Q: What does HSE06 give for H on O's site in a stack of amorphous HfO2 between TaN(001) electrodes (1.7 Å from the electrode's outer plane at interface 1, at a site bonded to 3 Hf + 1 Ta, 8.0×10¹³ per cm²) (remark: one site in one model; not checked against measurements)?
A: The ΔEf at the gate-electrode Fermi level, H2 and O2 molecules as references is 5.38 eV.

Task: estimate the r2SCAN+rVV10 result for the reaction Ru(C5H5)(CO)2* + H2 → RuH(CO)2* + CpH on amorphous SiO2 with 4.1 OH per nm², carrying the product of O-H* + RuCpEt(CO)2 → O-Ru(C5H5)(CO)2* + C2H6 (surface cell area 1.45 nm²) (remark: one patch of a glass that a learned potential made; the precursor's own reaction is doubtful; the slab has a lower form).
Answer: Ru–H bond length of the newly formed bond in the product 1.54 angstrom

Q: What does detailed balance with unit sticking on r2SCAN+rVV10//rev-vdW-DF2 give for adsorbed MoO2Br on silicon-terminated MoSi2(10-11) (hexagonal polymorph) (remark: the same calculation in rev-vdW-DF2 missed its lab check on binding energies)?
A: The log10 of the desorption rate constant in s⁻¹ at 200 °C is -35.1, the log10 of the desorption rate constant in s⁻¹ at 300 °C is -25.7 and the log10 of the desorption rate constant in s⁻¹ at 400 °C is -19.1.

Q: What does HSE06 give for the (031) twin boundary in monoclinic HfO2 (remark: from thin grains and few k-points, so it can be tenths of an eV off)?
A: The theoretical band-gap energy is 5.08 eV, the energy of the highest occupied state relative to the bulk valence-band top is 0.20 eV and the lowest unoccupied state relative to the bulk CB minimum is -0.42 eV.

Q: What does PBEsol + Boltzmann transport with a constant relaxation time give for Sr2GeN2 (Cmce) (structure optimized with r2SCAN, axes chosen so that c > b > a) (remark: the same calculation in r2SCAN missed its lab check on Hall coefficients for a constant mean free path; its Fermi surface is small, so slight doping could change this greatly; the mean Hall coefficient's sign depends on the scattering that is assumed; so anisotropic that a polycrystal's value can lie far from the mean)?
A: The low-field ordinary Hall constant at 295 K for a field applied along the a direction (positive if hole-like) is 145 ×10⁻¹⁰ m³/C, the weak-field ordinary Hall coefficient at 295 K with the magnetic field along the b axis is 46.6 ×10⁻¹⁰ m³/C, the low-field ordinary Hall coefficient RH at 295 K for B ∥ c is -327 ×10⁻¹⁰ m³/C and the direction-averaged ordinary low-field Hall coefficient RH at 295 K (negative for electrons) is -45.0 ×10⁻¹⁰ m³/C.

Q: What does r2SCAN ΔSCF on r2SCAN+rVV10 geometries give for an In atom (bonded to 6 N) of gaseous tris(N,N'-diisopropylformamidinato)indium (In(iPr-fmd)3) (one molecule in free space) (remark: its lab check passed, but lacked some of these elements)?
A: The In 3d5/2 core-level shift vs. In bonded to 3 C in gas-phase TMIn is -1.28 eV, the initial-state part of the In 3d5/2 shift (relative to In bonded to 3 C in gaseous InMe3) is -0.80 eV and the final-state (screening) part of the In 3d5/2 shift (relative to In bonded to 3 C in gaseous InMe3) is -0.48 eV.

Q: What does HSE06 on r2SCAN geometries give for an In atom (bonded to 4 O and 1 H; to 6 O without the defect; 1.94 Å from the defect) at an O vacancy holding one H (charge +1; as H on metal; the missing O was bonded to 3 In; nearest metals In at 2.0 Å, In at 2.3 Å, In at 2.4 Å, In at 3.1 Å and In at 3.6 Å) in a-In–Ga–Zn–O with cation ratio In:Ga:Zn = 10:1:1 (remark: such values missed their lab check, which had only other elements; a learned potential made the glass)?
A: The ¹¹⁵In quadrupolar coupling constant C_Q is -232 MHz.

Q: What does rev-vdW-DF2 give for the reaction CCOH* → CCO* + H* on Rh(211)?
A: The length of the breaking O-H bond in the transition state is 1.42 angstrom, the magnitude of the imaginary frequency at the transition state in the rigid-slab approximation is 1205 cm⁻¹, the q_ads(TS), net Bader charge is -0.51 e and the ZPVE correction to the forward barrier height is -0.21 eV.

Task: estimate the rev-vdW-DF2//r2SCAN+rVV10 result for W(CO)6 precursor or reactant on a fluorinated monoclinic ZrO2(-111) surface with 18.0 fluorine atoms per nm² (not dissociated, surface concentration 0.75E14 cm-2) (remark: not checked against measurements; the surface is metastable, as it has a lower form; a bond of the surface opens).
Answer: E_slab+ads − E_slab − E_ads,free -0.48 eV

Task: estimate the r2SCAN result for an O atom (neighbours Zn at 1.92 Å (which has 4 O), Zn at 1.93 Å (5 O), Zn at 1.99 Å (4 O), Zn at 2.07 Å (4 O); 2.49 Å from the defect) at interstitial H (charge 0; as H on metal; nearest metals Zn at 1.7 Å, Zn at 2.4 Å, Ga at 2.6 Å, Zn at 2.9 Å and Ga at 3.0 Å) in a-Ga-Zn-O (cation ratio Ga:Zn = 1:1) (remark: a learned potential made the glass; this form is never the stable one in HSE06).
Answer: ¹⁷O isotropic hyperfine coupling constant -44.0 MHz, ¹⁷O hyperfine principal value (smallest in magnitude) -21.9 MHz, ¹⁷O hyperfine principal value (intermediate in magnitude) -22.0 MHz and ¹⁷O HFC tensor principal value of greatest magnitude -87.9 MHz

Task: estimate the r2SCAN with HSE06 band edges + a hydrogenic model with r2SCAN's band mass result for the Al(i) defect in cassiterite (stannic oxide) (at the chemical-potential limit giving the lowest formation energy, Δμ(Al) = -4.06 eV (elemental reference)) (remark: a lower state may be missing; not checked against measurements).
Answer: formation energy E_f of the defect with charge +2 for a Fermi level at the top of the valence band -2.73 eV, formation energy E_f of the defect with charge +1 for a Fermi level at the top of the valence band 0.03 eV and formation energy E_f of the defect with charge 0 for a Fermi level at the top of the valence band 2.85 eV

Q: What does r2SCAN give for an In atom (bonded to 5 O; to 6 O without the defect; 2.68 Å from the defect) at an O vacancy (charge 0; the missing O was bonded to 2 In and 2 Zn; nearest metals Zn at 1.7 Å, Zn at 1.8 Å, In at 2.4 Å, In at 2.7 Å and Zn at 2.7 Å) in amorphous In-Ga-Zn oxide (In:Ga:Zn = 5:1:3) (remark: such values missed their lab check, which had only other elements; a learned potential made the glass; the sign means little, as η is near 1)?
A: The ¹¹⁵In quadrupolar coupling constant C_Q is -216 MHz and the EFG asymmetry parameter η is 0.91.